Computed values

* dissociative attachment of a free electron to NbF₅(C₂H₄) (gas phase, products NbF₄(C₂H₄)⁻ and F): PBE0-D3(BJ)//ωB97X-D3(BJ) (remark: not checked against measurements) thermochemical threshold Eth(0 K) 2.50 eV
* the gas-phase dissociative electron attachment e⁻ + GeH2(vinyl) → GeH2⁻ + C2H3: B2GP-PLYP-D3(BJ)//ωB97X-D3(BJ) (remark: not checked against measurements) thermochemical threshold Eth(0 K) 1.59 eV
* dissociative electron ionisation of isolated Ti(NH₂)₂ (products: Ti(NH₂), NH₂⁺, 2 e⁻): CCSD(T)//ωB97X-D3(BJ) (remark: not checked against measurements) thermochemical threshold Eth(0 K) 15.33 eV
* dissociative attachment of a free electron to CoO(OH)₂ (gas phase, products Co(OH)₂⁻ and O): B2GP-PLYP-D3(BJ)//ωB97X-D3(BJ) (remark: not checked against measurements; spin-contaminated) thermochemical threshold Eth(0 K) 0.54 eV
* the gas-phase dissociative ionization e⁻ + Ti(NMe2)2(OH)2 → Ti(NMe2)2(OH) + OH⁺ + 2 e⁻: B2GP-PLYP-D3(BJ)//ωB97X-D3(BJ) (remark: not checked against measurements) thermochemical threshold Eth(0 K) 17.87 eV
* gas-phase dissociative electron attachment e⁻ + ZnEtI → ZnI⁻ + C2H5: B2GP-PLYP-D3(BJ)//ωB97X-D3(BJ) (remark: not checked against measurements) thermochemical threshold Eth(0 K) 0.48 eV
* gas-phase dissociative ionization e⁻ + PH2(NHtBu) → PH(NHtBu) + H⁺ + 2 e⁻: PBE0-D3(BJ)//ωB97X-D3(BJ) (remark: not checked against measurements) thermochemical threshold Eth(0 K) 16.67 eV
* gas-phase dissociative ionization e⁻ + InMe(nBu) → InMe + nBu⁺ (rearranged) + 2 e⁻: CCSD(T)//ωB97X-D3(BJ) (remark: not checked against measurements) thermochemical threshold Eth(0 K) 8.03 eV